Computed values

gas-phase reaction Ba(dmae)2 → Ba(dmae) + dmae, dmae: 2-dimethylaminoethoxo by a collision-limit estimate on CCSD(T)//PBE0-D3(BJ) (remark: not checked against measurements) -> upper limit of log10 k∞ (k∞ in s⁻¹) at 200 °C -27.2, upper limit of log10 k∞ (k∞ in s⁻¹) at 300 °C -18.7, upper limit of log10 k∞ (k∞ in s⁻¹) at 400 °C -12.8
H-covered 4H-SiC(000-1) with bilayer steps, reaction SiH3(g) + H* → SiH4(g) (abstraction by a radical) at a surface Si atom at a step's edge, 2.62 nm² cell by HSE06-D3(BJ)//r2SCAN+rVV10 (remark: not checked against measurements) -> energy of adsorption before reaction, with negative values for bound states -0.35 eV, net reaction energy including product desorption, from separated reactants to separated products -0.06 eV, reaction energy to the adsorbed product state, referenced to the separated reactants, before desorption -0.36 eV, desorption energy of the volatile product 0.30 eV
non-crystalline Si$_3$N$_4$ with 4.3 surface NH$_2$ and 4.3 surface NH per square nanometer, reaction [C2H3O2]* + MoO2Cl2 → Cl* + [C2H3O2]MoO2Cl at a full inhibitor layer of acetic acid (bound by AcOH + NH2* → C2H3O2* + NH3; 4.3 per nm²), less one molecule per cell,, surface cell area 1.16 nm² by ωB97M-V//r2SCAN+rVV10 (remark: not checked against measurements; its edge-sharing tetrahedra may be unusually reactive; one patch of a glass that a learned potential made; the slab has a lower form) -> reaction energy with the products still adsorbed, referenced to the separated reactants -0.06 eV, net reaction energy with reactants and products at infinite separation 0.27 eV
aqueous cleavage of the Si-O bond of SiH-O at a corner of the cage Si4O6, whose other corners bear H (a cluster model of hydrogen silsesquioxane) by water, pure water, 3 explicit water molecules added, via the associative pathway by ωB97M-V/SMD//B3LYP-D4 (remark: this method missed its lab check; in ωB97M-V/SMD it lies below a neighboring minimum, so is no barrier from that side) -> Gibbs free energy of TS2 (2 H transfers) relative to the separated reactants at 25 °C 49.3 kJ/mol, free-energy change from the separated reactants to the third transition state at 25 °C (breaking of the Si-O bond and transfer of 2 H) 51.9 kJ/mol
Ti-doped tetragonal Hf$_{0.5}$Zr$_{0.5}$O$_2$ (P42/nmc) with 12.5% of the cation sites substituted, 0% biaxial strain relative to the polar phase's (001) plane, lowest-energy orientation for this phase, one Hf$_{14}$Zr$_{14}$Ti$_4$O$_{64}$ SQS cell by DFT (r2SCAN) (remark: not checked against measurements; the tetragonal cell is distorted, and is tetragonal only on average) -> direction-averaged optical permittivity 5.00
gas-phase ion-pair formation e⁻ + SiMe(OSiH3) → SiMe⁺ + SiH3O⁻ + e⁻ by r2SCAN-D4//ωB97X-D3(BJ) (remark: not checked against measurements) -> 0 K thermochemical threshold energy 9.23 eV
the reaction Al(CH3CH(CH2)CH3)F* → Al(CH3CH(CH2)CH3)* + F* on Al/Ir-terminated IrAl(110) by RPBE//rev-vdW-DF2 (remark: this method puts whole depositions too far uphill) -> ΔE$_r$ (each adsorbed species calculated separately) 0.65 eV
α-PbO2-type TiO2 with 2 Si for Ti in 8 formula units, one quasi-random cell, stress-free by r2SCAN+rVV10 (remark: this method missed its lab check; these methods wrongly put other TiO2 phases below rutile; the α-PbO2-type cell's phonons weren't tested) -> E$_{rel}$ (rutile reference) -25.6 meV per formula unit
GaCl3 adsorbed on α-quartz SiO2(0001) with 9.7 geminal silanols per nm², coverage 0.70 per nm², intact by RPBE-D3//r2SCAN+rVV10 (remark: the same calculation in r2SCAN+rVV10 missed its lab check; counts from the monomer, though the vapour can be largely dimers) -> adsorption energy, defined as E(adsorbate/surface) − E(surface) − E(free adsorbate) -0.86 eV
conversion of adsorbed C$_2$H$_5$ and adsorbed oxygen into adsorbed CH$_3$CH and adsorbed OH on Ir(211) by harmonic transition-state theory on r2SCAN+rVV10//rev-vdW-DF2 (remark: the same calculation in rev-vdW-DF2 missed its lab check on barriers) -> log10 of the forward rate coefficient in s⁻¹ per surface site at 200 °C, for unit coverages of the reactants -4.1, log10 of the forward rate coefficient in s⁻¹ per surface site at 300 °C, for unit coverages of the reactants -1.0, log10 of the forward rate coefficient in s⁻¹ per surface site at 400 °C, for unit coverages of the reactants 1.2, log10 of the reverse reaction rate per site in s⁻¹ at unit coverages and 300 °C -3.1
the reaction N(CH3)2* → CH3NCH2* + H* on Al-terminated RuAl(100) by harmonic transition-state theory on optB88-vdW//rev-vdW-DF2 (remark: the same calculation in rev-vdW-DF2 missed its lab check on barriers) -> log₁₀ of the forward rate constant k$_f$ (s⁻¹) at 200 °C 2.5, log₁₀ of the forward rate constant k$_f$ (s⁻¹) at 300 °C 4.5, log₁₀ of the forward rate constant k$_f$ (s⁻¹) at 400 °C 5.8, log10 of the reverse reaction rate per site in s⁻¹ at unit coverages and 300 °C 6.4
the aqueous oxidation of the Si-Ge bond of Si(GeH3)3-GeH3 (a cluster model of SiGe) by peracetic acid, 3 further explicit waters, etchant at 1 mol/L, one-step oxidation by ωB97M-V/SMD//B3LYP-D4 (remark: this method missed its lab check; the change with temperature is unreliable; ωB97M-V's barriers for Ge and SiGe are far above those from measured etch rates) -> effective activation Gibbs energy at 80 °C (maximum rise above the lowest preceding minimum, reactants included) 141.1 kJ/mol, log10 of the reaction rate per bond in 1/s from the Eyring equation at 80 °C with 1 M etchant -8.0
gas-phase reaction Co(MeCp)(CO)2 + NH3 → Co(NH2)(CO)2 + MeCpH by transition-state theory on ωB97M(2)//PBE0-D3(BJ) (remark: not checked against measurements; the saddle lies below the separated products; far from the other functionals; a ground state's spin is unsure; the products need a change of spin; the barrier from the reactants' complex may be much higher) -> decadic logarithm of the rate per molecule (s⁻¹) at T = 200 °C with 100 Pa of the co-reactant -30.2, decadic logarithm of the rate per molecule (s⁻¹) at T = 300 °C with 100 Pa of the co-reactant -23.1, decadic logarithm of the rate per molecule (s⁻¹) at T = 400 °C with 100 Pa of the co-reactant -18.1
water interstitial (H2O or 2 OH) in amorphous In-Ga-Zn oxide of atomic ratio In:Ga:Zn = 5:1:3, at a site beside a void where it rests at charge 0 as two hydroxyls, with O bonded to Zn at 2.03 Å, In at 2.22 Å, In at 2.31 Å, and O bonded to In at 2.13 Å, In at 2.16 Å, In at 2.43 Å by HISS (remark: a learned potential made the glass; not checked against measurements, and a related check on crystals missed; one site in one model) -> energy of two hydroxyls relative to the intact molecule -1.77 eV
Σ3 [1$\bar{1}$0] asymmetric tilt grain boundary joining the (110) and (114) planes in rocksalt TiC by RPBE (remark: not checked against measurements; may depend on the cell's size) -> ideal work of separation 3.97 J/m²
reduced-density amorphous InGaZnO$_4$ (ρ = 5.53 g cm⁻³), O atom (bonded to 1 In and 2 Ga; 3.18 Å from the defect) at an O vacancy (charge 0; the missing O was bonded to 2 In and 1 Ga; nearest metals In at 1.5 Å, Ga at 1.7 Å, In at 2.5 Å, Zn at 3.2 Å and In at 3.5 Å) by LAK on r2SCAN geometries (remark: such values missed their lab check; a learned potential made the glass) -> electric quadrupole coupling constant C_Q of the O-17 nucleus 4.73 MHz
gaseous RhF3, name: rhodium trifluoride by CCSD(T)//ωB97X-D3(BJ) (remark: not checked against measurements) -> vertical ionization energy 11.64 eV, EA (vertical) 3.09 eV
C on S's site in free-standing monolayer PdS2 (pentagonal) by r2SCAN+rVV10 + SOC (remark: such values missed their lab check) -> (1-/0) acceptor level above the valence band 1.78 eV, (1-/0) acceptor level below the conduction band -0.36 eV, (0/-1) charge transition level relative to the vacuum level -3.97 eV
a free-standing (110) film of 8 cation layers cut from polar orthorhombic (Pca21) HfO2, polar axis c, at +1.5% biaxial strain, bare by r2SCAN+rVV10 (remark: this method missed its lab check) -> bulk-referenced out-of-plane strain between cation planes 1 and 2 (labeled from the surface, two-face average) -18.8 %, bulk-referenced out-of-plane strain between cation planes 2 and 3 (labeled from the surface, two-face average) 8.5 %, bulk-referenced out-of-plane strain between cation planes 3 and 4 (labeled from the surface, two-face average) -6.2 %, bulk-referenced out-of-plane strain between cation planes 4 and 5 (labeled from the surface, two-face average) 3.8 %
substitutional Ta at a top-layer Si site of the Si-terminated NbSi$_2$(10$\bar{1}$2) surface by rev-vdW-DF2 -> height h of Ta above the top atoms of the bare surface 0.27 Å, off-site displacement of Ta 0.69 Å, distance between Ta and the closest Si atom 2.52 Å, distance between Ta and the closest Nb atom 2.59 Å, Ta Bader charge 0.27 e, maximum atomic displacement d$_{max}$ in the host 0.18 Å
SiCl$_2$F* dissociation to SiCl$_2$* and F* on NiSi(010) with mixed Ni/Si termination (indexed with b < a < c) by harmonic transition-state theory on RPBE//rev-vdW-DF2 -> log₁₀ of the forward rate constant k$_f$ (s⁻¹) at 200 °C 8.9, log₁₀ of the forward rate constant k$_f$ (s⁻¹) at 300 °C 9.5, log₁₀ of the forward rate constant k$_f$ (s⁻¹) at 400 °C 10.0, log10 of the reverse reaction rate per site in s⁻¹ at unit coverages and 300 °C 4.4
O3≡Si• dangling bond near the SiO$_2$/Si(111) interface, d$_{int}$ = 4.8 Å (in a-SiO$_2$, from interface #2) by HISS (remark: one site in one model; the same calculation in HSE06 missed its lab check) -> effective electron correlation energy, U_eff, of the defect in charge state 0 2.20 eV
Hf(OEt)4 adsorbed on bare Cu(111), associative (non-dissociative) adsorption at 0.67 nm⁻² by vdW-DF2 -> closest bonding distance of adsorbate Hf to surface Cu 3.10 Å
reduction half-reaction [MoO$_2$(OH)(H$_2$O)$_3$]⁺ + H⁺ + e⁻ ⇌ [MoO(OH)$_2$(H$_2$O)$_3$]⁺ in aqueous solution by PBE0-D3(BJ)/SMD//B3LYP-D4 with no outer waters (remark: the same calculation in ωB97M-V/SMD missed its lab check; the method's mean absolute error on like measurements is 0.38 V) -> E° vs SHE 0.27 V
TiClBr → TiBr + Cl (gas phase) by B2GP-PLYP-D3(BJ)//ωB97X-D3(BJ) (remark: not checked against measurements) -> bond cleavage energy at 0 K 5.06 eV
an interstitial N2 molecule in amorphous In-Zn oxide (In:Zn = 5:1), at a site beside a void where it rests at charge 0 as an N2 molecule, with N bonded to no metal, and N bonded to In at 2.61 Å, Fermi level at the conduction band minimum, against N2 gas by hybrid DFT (HSE06) (remark: a learned potential made the glass; not checked against measurements; without dispersion; one site in one model) -> energy of formation for charge state 0 1.24 eV
Y-doped wurtzite Al$_{0.75}$Sc$_{0.25}$N with Y on 12.5% of cation sites, cell and ions relaxed to zero stress, one Al$_{30}$Sc$_{12}$Y$_6$N$_{48}$ SQS cell, single ferroelectric domain by DFT (PBEsol) (remark: not checked against measurements) -> elastic stiffness C$_{11}$ 264 GPa, elastic stiffness C$_{12}$ 145 GPa, elastic stiffness C$_{13}$ 126 GPa, elastic stiffness C$_{33}$ 183 GPa, elastic stiffness C$_{44}$ 91 GPa
the gas-phase dissociative electron attachment e⁻ + Ga(NH2) → Ga⁻ + NH2 by CCSD(T)//ωB97X-D3(BJ) (remark: not checked against measurements; an atom's spin-orbit lowering may be too small) -> 0 K thermochemical threshold energy 3.44 eV
the third intermediate in the aqueous cleavage of the Si-O bond of SiF3-OGe(OH)3 (a cluster model of SiGe's oxide) by water (helped by H3PO4), 3 further explicit waters, etchant at 1 mol/L, associative path; at this point: adduct by B3LYP-D4/C-PCM -> silicon–oxygen separation along the bond to the leaving group 1.650 Å
Si(001)-(2×1) surface covered with adsorbed chlorine, band of the antisymmetric Si-Cl stretch of Cl bonded to Si (2 modes per cell) at the reacting site after the step SiCl2(g) + Cl* → SiCl3* (at a surface Ge atom next to Si), 2.4 nm² surface cell by r2SCAN+rVV10 (remark: the product may have lower forms) -> average bond length for the stretching mode 2.032 Å, interatomic force constant along the bond axis, from the Cartesian Hessian 15.6 eV/Å²
F impurity at the bcc Mo Σ9 (114)[1$\bar{1}$0] symmetric tilt GB, interstitial site, solute coverage 1.19 atoms/nm² by LAK + Landauer transport (remark: the same calculation in r2SCAN missed its lab check on pure metals' clean boundaries) -> segregation-induced change in GB specific resistance 0.064 fΩ m², ASR (area-specific resistance) 1.02 fΩ m², 1 − T̄ (T̄ = mean electron transmission probability) 54.7 %, specific Landauer conductance (per unit area) 0.5365 ×10¹⁵ S/m²
amorphous gallium zinc oxide with an atomic Ga:Zn ratio of 5:1, O atom (bonded to 2 Ga and 1 Zn; to 3 Ga and 1 Zn without the defect; 1.91 Å from the defect) at an O vacancy holding one H (charge +1; as H on metal; the missing O was bonded to 3 Ga; nearest metals Ga at 1.7 Å, Ga at 1.8 Å, Ga at 2.2 Å, Ga at 3.5 Å and Ga at 3.5 Å) by LAK on r2SCAN geometries (remark: such values missed their lab check; a learned potential made the glass) -> electric quadrupole coupling constant C_Q of the O-17 nucleus 5.36 MHz